r2SCAN+rVV10 run on amorphous SiO2 bearing 2.1 trimethylsiloxy groups and 2.1 OH groups per nm², etch step (*O)3Si(OH) + HF(g) → (*O)2SiF(OH) + *OH (HF breaking the Si-O back bond), at the Si atom initially coordinated to four O atoms at 1.60, 1.61, 1.62 and 1.65 Å, breaking the 1.60 Å bond, 1.45 nm² supercell (remark: one patch of a glass that a learned potential made; one site of one small amorphous model) finished: Si-F distance at the transition state (a bond that the reaction forms) = 1.88 Å, O-H distance at the transition state (a bond that the reaction forms) = 1.11 Å, fluorine–hydrogen separation in the transition state for the bond that breaks = 1.29 Å, silicon–oxygen separation in the transition state for the bond that breaks = 1.77 Å, TS imag. freq. (lower limit) = 554 cm⁻¹
r2SCAN-D4//ωB97X-D3(BJ) run on gas-phase ion-pair formation e⁻ + GaMe2(NiPr2) → GaMe(NiPr2)⁺ + CH3⁻ + e⁻ (remark: not checked against measurements) finished: thermodynamic threshold (T = 0 K) = 8.61 eV
optB88-vdW//r2SCAN+rVV10 run on bare TiN(100), reaction CF3C2H4SH → C3H4F3S* + H* (by C-H scission, with the H going to the surface's N), 1.16 nm² cell (remark: r2SCAN+rVV10 missed its lab check on barriers) finished: activation energy E_a referenced to the adsorbed state = 0.98 eV, E_TS relative to the separated reactants = 0.01 eV
transition-state theory on ωB97M-V//r2SCAN+rVV10 run on non-crystalline Ta2O5 with 4.7 surface OH groups per square nanometer, reaction [C6H6N]* + Ru(tmm)(CO)3 → [C6H6N]Ru(tmm)(CO)2* + CO (Ru(tmm)(CO)3 = tricarbonyl(trimethylenemethane)ruthenium) at a full inhibitor layer of aniline (bound by aniline + OH* → C6H6N* + H2O; 3.9 per nm²), 1.27 nm² supercell, gas pressure 10 Pa (remark: not checked against measurements; one patch of a glass that a learned potential made; the slab has a lower form; with estimated vibrations) finished: log10 of the net rate per site in s⁻¹ at 150 °C, ignoring competing reactions = -18.8, log10 of the net rate per site in s⁻¹ at 250 °C, ignoring competing reactions = -15.4, log10 of the net rate per site in s⁻¹ at 350 °C, ignoring competing reactions = -13.0
transition-state theory on rev-vdW-DF2//r2SCAN+rVV10 run on clean W(110) surface, reaction Zr(NMe2)4 → C8H23N4Zr* + H* (by C-H scission; Zr(NMe2)4 = tetrakis(dimethylamido)zirconium), 1.13 nm² supercell, gas pressure 10 Pa (remark: this method missed its lab check on sticking probabilities) finished: log10 of the net rate per site in s⁻¹ at 150 °C, ignoring competing reactions = 4.2, log10 of the net rate per site in s⁻¹ at 250 °C, ignoring competing reactions = 4.1, log10 of the net rate per site in s⁻¹ at 350 °C, ignoring competing reactions = 4.1, log10 of the net rate per site in s⁻¹ at 450 °C, ignoring competing reactions = 4.1
r2SCAN meta-GGA run on orthorhombic Hf0.5Zr0.5O2 capacitor with W(001) electrodes, W atom (bonded to 8 W at 2.55 to 3.27 Å and 2 Hf at 2.80 to 3.18 Å; in the electrode's outer plane that the polarization points towards) in a stack (remark: one small model of the interface) finished: ground-state QTAIM charge of W = -0.65 e
PBEsol ΔSCF on r2SCAN+rVV10 geometries run on clean NiAl(110), O atom (bonded to C and Ti, and to Al of the surface; one of 3 alike) of intact adsorbed Ti(OMe)4, adsorbed at a surface density of 1.08 × 10¹⁴ per cm² (remark: not checked against measurements) finished: core-level O 1s binding-energy shift (relative to O bonded to C and Ti in gaseous Ti(OMe)4, after adding the adsorbate-free surface's work function) = -0.26 eV
RPBE//r2SCAN+rVV10 run on clean Ge(001)-2×1, reaction SiH2Cl2(g) → SiHCl2* + H* (dissociative adsorption) at the two atoms of one dimer (bare Ge and bare Ge), 2.56 nm² cell (remark: not checked against measurements) finished: adsorption energy before reaction (negative if bound) = 0.15 eV, energy of the product relative to the separated reactants = -0.82 eV
r2SCAN+rVV10 run on isolated slab with 6 metal-atom layers built from bulk P21/c ZrO2 in the (100) orientation, double-sided NH3 adsorption, 2 per side per 28 Å² cell (remark: the same calculation in HSE06 missed its lab check; sensitive to the arrangement of H; the k-mesh can miss a band edge) finished: E_vac − E_VBM(bulk) averaged over both surfaces = 4.50 eV
transition-state theory on r2SCAN+rVV10 run on Si0.5Ge0.5(100), with OH on each dimer's Si and H on its Ge, on alternate sides of the row, reaction BuSH → SBu* + H* (by S-H scission, opening one of the surface's Si-Ge bonds; BuSH = butanethiol), 1.22 nm² supercell, gas pressure 10 Pa (remark: this method missed its lab check on sticking probabilities; one random arrangement of the alloy) finished: E_a(from adsorbed state, 250 °C) in the Arrhenius rate law = 1.23 eV, log₁₀ of the Arrhenius prefactor for the surface reaction starting from the adsorbed state, in s⁻¹, at 250 °C = 12.1, log k (base 10, k in s⁻¹) for the surface reaction from the adsorbed state at 250 °C = 0.3, common logarithm of the rate coefficient for the reverse process (per second) at 250 °C = -0.7, log10 of the forward rate per site in s⁻¹ at 250 °C, ignoring the reverse reaction = -7.1
RPBE + transition-state theory with a kT/h prefactor run on near-interface trivalent carbon defect (C in place of a top-layer Si, bound to three C) in model 4 of the polar-face SiO2/4H-SiC stack, 0.9 Å into the 4H-SiC from interface 1, the Si face, (0001), of 4H-SiC against SiO2, total charge 0, reaction: C• + H2 → C-H + H (remark: one path at one site in one model; the same calculation in HSE06 missed its lab check) finished: common logarithm of the forward rate coefficient in s⁻¹, with zero-point correction, at 125 °C = 6.6, common logarithm of the forward rate coefficient in s⁻¹, with zero-point correction, at 400 °C = 9.4
LAK on r2SCAN geometries run on non-crystalline In–Ga–Zn oxide with [In]:[Ga]:[Zn] = 2:1:2, Zn atom (bonded to 4 O; 2.72 Å from the defect) at an O vacancy (charge +2; the missing O was bonded to 2 In and 2 Zn; nearest metals In at 2.4 Å, Zn at 2.7 Å, In at 2.8 Å, Zn at 3.2 Å and In at 3.6 Å) (remark: such values missed their lab check; a learned potential made the glass; includes a lasting rearrangement of the glass) finished: ⁶⁷Zn C_Q = -33.7 MHz
LAK on r2SCAN geometries run on non-crystalline In–Ga–Zn oxide with [In]:[Ga]:[Zn] = 3:1:2, Ga atom (bonded to 4 O; 2.59 Å from the defect) at an O vacancy (charge +2; the missing O was bonded to 2 In and 1 Ga; nearest metals In at 2.3 Å, In at 2.4 Å, Ga at 2.6 Å, Zn at 3.4 Å and Ga at 3.5 Å) (remark: such values missed their lab check; a learned potential made the glass) finished: ⁷¹Ga QCC (C_Q) = -18.9 MHz
r2SCAN + T-matrix and Boltzmann transport run on monoclinic Ga2O3, interstitial lithium atom, charge state +1, free-carrier scattering neglected, directionally averaged (remark: this method missed its lab check on dopants that give free carriers; the defect's scattering is probably a little low) finished: lattice contribution to the thermal conductivity at 300 K with 1 × 10¹⁷ defects per cm³ = 18.7 W/mK, lattice component of the thermal conductivity at 300 K with 1 × 10¹⁸ defects per cm³ = 18.7 W/mK, κ_lat(300 K) at a defect concentration of 1×10¹⁹ cm⁻³ = 18.4 W/mK, lattice thermal conductivity at 300 K for a defect concentration of 1 × 10²⁰ cm⁻³ = 16.3 W/mK, κ_ph (T = 300 K, n_def = 1 × 10²¹ cm⁻³) = 10.3 W/mK
r2SCAN+rVV10//rev-vdW-DF2 run on Si2H6 adsorbed on Ni/Si-terminated NiSi(111) precovered with 1.9 (Cp) per nm², 1.54 nm² cell (remark: the same calculation in rev-vdW-DF2 missed its lab check on clean surfaces; an adsorbed state may be short-lived; the clean surface's cell may differ in width; it binds differently on the clean surface) finished: shift in adsorption energy vs. the clean surface (positive if weaker) = 0.13 eV
rev-vdW-DF2 run on hydroxyl-covered (0001) face of alpha-Al2O3 with 15.3 bridged OH groups/nm², band of the O-H stretch of hydrogen-bonded OH bonded to two Al (7 modes per cell), cell area 1.4 nm² (remark: such values missed their lab check in r2SCAN+rVV10) finished: intensity-weighted average harmonic wavenumber = 3420 cm⁻¹
DFT-LDA run on monoclinic (P21/c) ZrO2 with Pb on 3.12% of the cation sites and compensating vacancies on 1.56% of the O sites, stress-free, one quasi-random Zr31PbO63 cell (remark: not checked against measurements) finished: relative energy with respect to the ferroelectric Pca2_1 phase = -25.8 meV per formula unit
RPBE//rev-vdW-DF2 run on the reaction Al(CH3CH(CH2)CH3)2(EtCp)* → Al(CH3CH(CH2)CH3)2* + (EtCp)* on Al/Ir-terminated IrAl(110) (remark: this method puts whole depositions too far uphill) finished: surface reaction energy ΔE, each adsorbate in its own cell = -0.42 eV
HSE06-D3(BJ)//r2SCAN+rVV10 run on Si(111) with a monolayer of H (one on each outermost Si atom), etch step (*Si)3SiBr + HBr(g) → (*Si)2SiBr2 + *SiH (HBr breaking the Si-Si back bond), 1.15 nm² surface cell (remark: r2SCAN+rVV10 missed its lab check on barriers; a higher saddle may lie on the way; a lower path may exist; other bonds change too) finished: forward barrier from the adsorbed state = 2.04 eV, TS energy relative to isolated reactants = 1.79 eV, activation energy E_a of the reverse reaction from an intermediate = 1.75 eV
r2SCAN meta-GGA run on non-crystalline In–Ga–Zn oxide with [In]:[Ga]:[Zn] = 10:1:1, In atom (bonded to 6 O; 3.68 Å from the defect) at interstitial H (charge -1; as a hydroxyl; nearest metals In at 2.6 Å, In at 2.6 Å, In at 2.8 Å, In at 2.9 Å and In at 3.0 Å) (remark: not checked against measurements; a learned potential made the glass; it may ionize in a larger cell; metals trap two of the electrons, and in HSE06 such forms are almost never as stable as charge +1; includes a lasting rearrangement of the glass; without the cell's charged background, about 0.2 eV higher per unit of positive charge; with the core hole its sign may differ) finished: initial-state In 1s binding energy relative to the average for indium in the defect-free film = 0.10 eV, In 1s binding energy shift in the initial-state approximation, relative to the same atom without the defect = -0.18 eV
rev-vdW-DF2//r2SCAN+rVV10 run on non-crystalline TiO2 with 4.1 surface OH groups per square nanometer, reaction MoCl5 → MoCl4* + Cl* at a full inhibitor layer of ethanol (bound by EtOH + OH* → C2H5O* + H2O; 4.1 per nm²), less one molecule per cell,, 1.46 nm² supercell (remark: not checked against measurements; from a constrained structure, not a true saddle; one patch of a glass that a learned potential made; the constraint may raise the top) finished: E_TS relative to the separated reactants = -1.06 eV, activation energy E_a referenced to the adsorbed state = 0.23 eV, shift of the transition-state energy by the inhibitor, inhibited less uninhibited surface, each at its best site = 0.04 eV
a collision-limit estimate on PBE0-D3(BJ) run on gas-phase reaction ZrCp2Cl2 → ZrCpCl2 + Cp (remark: not checked against measurements) finished: log10 of the upper limit to the high-pressure-limit rate constant (s⁻¹) at 200 °C = -18.6, log10 of the upper limit to the high-pressure-limit rate constant (s⁻¹) at 300 °C = -11.8, log10 of the upper limit to the high-pressure-limit rate constant (s⁻¹) at 400 °C = -7.0
harmonic transition-state theory on RPBE//rev-vdW-DF2 run on the reaction cyclo[C(CH(CH3)2)CH2CH2CH(CH3)CHCH]* → cyclo[C(CH(CH3)2)CH2CH2C(CH3)CHCH]* + H* on Ru(0001) finished: log₁₀ of the forward rate constant k_f (s⁻¹) at 200 °C = 8.2, log₁₀ of the forward rate constant k_f (s⁻¹) at 300 °C = 9.2, log₁₀ of the forward rate constant k_f (s⁻¹) at 400 °C = 9.9, log10 of the reverse rate coefficient in s⁻¹ per surface site at 300 °C, for unit coverages of the reacting species = 7.8
r2SCAN meta-GGA run on P42/nmc tetragonal ZrO2, Y on 12.5% of cation sites, compensating O vacancies on 3.12% of O sites, Zr28Y4O62 SQS supercell, one configuration, matched to the polar phase's (111) plane at -2% biaxial strain, own lowest-energy orientation (remark: not checked against measurements; the tetragonal cell is distorted, and is tetragonal only on average) finished: mean electronic dielectric constant = 4.92
transition-state theory on rev-vdW-DF2//r2SCAN+rVV10 run on clean Mo(110) surface, reaction [C4H9S]* + MoOF4 → F* + [C4H9S]MoOF3* at a full inhibitor layer of butanethiol (bound by BuSH → C4H9S* + ½ H2; 5.9 per nm²), less one molecule per cell,, 1.54 nm² supercell, gas pressure 10 Pa (remark: not checked against measurements; a structure isn't fully relaxed; from a constrained structure, not a true saddle; its electronic state is in doubt; the adsorbed precursor is ionized, so this holds only at about one per cell; the top may be a constrained point on the way into the layer; with estimated vibrations) finished: log10 of the net rate per site in s⁻¹ at 250 °C, ignoring competing reactions = 4.2, log10 of the net rate per site in s⁻¹ at 400 °C, ignoring competing reactions = 4.2, log10 of the net rate per site in s⁻¹ at 550 °C, ignoring competing reactions = 3.8
r2SCAN+rVV10 run on a 2-atom In cluster on Cu(111), lowest form found, unreacted with the surface (remark: this method missed its lab check) finished: average adatom–adatom binding energy per atom of the cluster, isolated-adatom reference (positive = attractive) = 0.00 eV, detachment energy of one atom to an isolated adatom = 0.00 eV, average binding energy per atom of the supported cluster, free-atom reference (positive = bound) = 2.92 eV
LAK on r2SCAN geometries run on amorphous In-Ga-O with In:Ga = 1:1, Ga atom (bonded to 5 O; 3.39 Å from the defect) at interstitial H (charge -1; as H on metal; nearest metals Ga at 1.7 Å, Ga at 2.2 Å, In at 2.3 Å, In at 2.9 Å and Ga at 3.1 Å) (remark: such values missed their lab check; a learned potential made the glass; usually not the lowest form at this charge; includes a lasting rearrangement of the glass) finished: ⁷¹Ga QCC (C_Q) = -9.5 MHz
DFT (PBEsol) run on Lu-doped wurtzite AlN with Lu on 50% of cation sites, zero stress, one Al24Lu24N48 SQS supercell, best unconstrained minimum-energy path found for switching 48 f.u. (remark: not checked against measurements) finished: ferroelectric switching barrier = 38.5 meV per formula unit
B3LYP-D4/C-PCM run on second transition state in the aqueous cleavage of the Ge-F bond of [GeF4-F]⁻ by water, 3 further explicit waters, in pure water, associative path; at this point: H transfer finished: r(Ge–F_leaving) = 1.852 Å, magnitude of the imaginary frequency ν‡ = 421 cm⁻¹
ωB97M-V//ωB97X-D3(BJ) run on gas-phase dissociation C5Me5H⁺ → C10H15 (SMILES [CH2]C1=C(C)C(C)C(C)=C1C) + H⁺, parent molecule: pentamethylcyclopentadiene (remark: not checked against measurements) finished: D(0 K) = 10.07 eV
ωB97M-V//PBE0-D3(BJ) run on gaseous In(dmp), dmp: 3-dimethylaminopropyl finished: ground-state multiplicity = 1
DFT (PBEsol) run on Hf0.5Zr0.5O2:Ca (Pca2₁, 9.38% cation-site substitution, 4.69% of O sites vacant for charge balance), fully relaxed Zr15Hf14Ca3O61 supercell, one special quasi-random structure (remark: not checked against measurements; a more distorted form of the stress-free polar phase is lower; uncertain, as one strain is very soft) finished: bulk modulus (Voigt–Reuss–Hill average) = 193 GPa, Hill shear modulus, G_H = 77 GPa